Simulation summary

At the r2SCAN+U level, GdNiO₃ in No. 167 shows a mean Bader basin volume (Gd) of 13.9 Å³, a mean Bader basin volume (Ni) of 7.1 Å³ and a mean Bader basin volume (O) of 10.9 Å³.
At the r²SCAN level, Sc₃Ni₂Zn₉ in No. 71 shows a mean Bader basin volume (Sc) of 11.7 Å³, a mean Bader basin volume (Ni) of 14.6 Å³ and a mean Bader basin volume (Zn) of 16.6 Å³.
At the r²SCAN level, Sr₂Pd₂Pt in No. 15 shows a mean Bader basin volume (Sr) of 18.7 Å³, a mean Bader basin volume (Pd) of 24.1 Å³ and a mean Bader basin volume (Pt) of 29.5 Å³.
At the r²SCAN level, Bi7ScTi6O24 in P1 shows a mean Bader basin volume (Bi) of 17.7 Å³, a mean Bader basin volume (Sc) of 8.7 Å³, a mean Bader basin volume (Ti) of 7.2 Å³ and a mean Bader basin volume (O) of 12.8 Å³.
According to r²SCAN, AgVO₃ in No. 148 has a mean Bader basin volume (Ag) of 16.3 Å³, a mean Bader basin volume (V) of 6.5 Å³ and a mean Bader basin volume (O) of 12.2 Å³.
According to r²SCAN, Ba₃Cr₂S₆ in No. 167 has a mean Bader basin volume (Ba) of 25.9 Å³, a mean Bader basin volume (Cr) of 10.4 Å³ and a mean Bader basin volume (S) of 27.3 Å³.
At the r²SCAN level, Y3Rh2Zn9 in Immm shows a mean Bader basin volume (Y) of 15.7 Å³, a mean Bader basin volume (Rh) of 20.7 Å³ and a mean Bader basin volume (Zn) of 17.0 Å³.
According to r²SCAN, Ti3Mn2Ga in P4/mmm has a mean Bader basin volume (Ti) of 10.3 Å³, a mean Bader basin volume (Mn) of 16.8 Å³ and a mean Bader basin volume (Ga) of 18.9 Å³.
At the r²SCAN level, Mn₅Ge₃B in No. 193 shows a mean Bader basin volume (Mn) of 10.7 Å³, a mean Bader basin volume (Ge) of 16.2 Å³ and a mean Bader basin volume (B) of 9.5 Å³.
At the r²SCAN level, FeGeAsO in No. 26 shows a mean Bader basin volume (Fe) of 12.6 Å³, a mean Bader basin volume (Ge) of 19.7 Å³, a mean Bader basin volume (As) of 25.3 Å³ and a mean Bader basin volume (O) of 13.9 Å³.
According to r2SCAN+rVV10, Ba₂CdS₃ in No. 62 has a mean Bader basin volume (Ba) of 26.8 Å³, a mean Bader basin volume (Cd) of 19.0 Å³ and a mean Bader basin volume (S) of 31.5 Å³.
At the r²SCAN level, AuNbSe2 in P63/mmc shows a mean Bader basin volume (Au) of 25.9 Å³, a mean Bader basin volume (Nb) of 14.4 Å³ and a mean Bader basin volume (Se) of 22.7 Å³.
At the r²SCAN level, Ba2Pd2Al in C2/c shows a mean Bader basin volume (Ba) of 28.4 Å³, a mean Bader basin volume (Pd) of 30.1 Å³ and a mean Bader basin volume (Al) of 19.0 Å³.
According to r²SCAN, CaPt3Ga4 in P4/mmm has a mean Bader basin volume (Ca) of 13.8 Å³, a mean Bader basin volume (Pt) of 25.7 Å³ and a mean Bader basin volume (Ga) of 14.2 Å³.
At the r2SCAN+rVV10 level, KTl₃Np₂Te₆ in No. 12 shows a mean Bader basin volume (K) of 22.1 Å³, a mean Bader basin volume (Tl) of 31.4 Å³, a mean Bader basin volume (Np) of 23.5 Å³ and a mean Bader basin volume (Te) of 44.2 Å³.
According to r²SCAN, SrTc₂F₁₁ in No. 140 has a mean Bader basin volume (Sr) of 17.0 Å³, a mean Bader basin volume (Tc) of 9.9 Å³ and a mean Bader basin volume (F) of 14.8 Å³.
At the r²SCAN level, MnPdPt₂ in No. 139 shows a mean Bader basin volume (Mn) of 10.0 Å³, a mean Bader basin volume (Pd) of 14.8 Å³ and a mean Bader basin volume (Pt) of 17.5 Å³.
At the r²SCAN level, YPd2Zn9 in I41/amd shows a mean Bader basin volume (Y) of 16.9 Å³, a mean Bader basin volume (Pd) of 18.7 Å³ and a mean Bader basin volume (Zn) of 14.6 Å³.
According to r²SCAN, ZrPtGa₅ in No. 123 has a mean Bader basin volume (Zr) of 14.8 Å³, a mean Bader basin volume (Pt) of 22.4 Å³ and a mean Bader basin volume (Ga) of 16.8 Å³.
According to r2SCAN+U+rVV10, NaV₃Br₈ in No. 166 has a mean Bader basin volume (Na) of 8.3 Å³, a mean Bader basin volume (V) of 11.6 Å³ and a mean Bader basin volume (Br) of 33.9 Å³.
According to r²SCAN, Zr₃AgO in No. 63 has a mean Bader basin volume (Zr) of 17.1 Å³, a mean Bader basin volume (Ag) of 26.1 Å³ and a mean Bader basin volume (O) of 10.6 Å³.
At the r²SCAN level, Hf₂Nb₃Ge₄ in No. 62 shows a mean Bader basin volume (Hf) of 15.1 Å³, a mean Bader basin volume (Nb) of 15.3 Å³ and a mean Bader basin volume (Ge) of 19.9 Å³.
According to r²SCAN, Ti₅Sn₂Sb in No. 55 has a mean Bader basin volume (Ti) of 13.3 Å³, a mean Bader basin volume (Sn) of 27.7 Å³ and a mean Bader basin volume (Sb) of 27.8 Å³.
According to r²SCAN, EuAlSn in No. 194 has a mean Bader basin volume (Eu) of 21.9 Å³, a mean Bader basin volume (Al) of 17.2 Å³ and a mean Bader basin volume (Sn) of 41.2 Å³.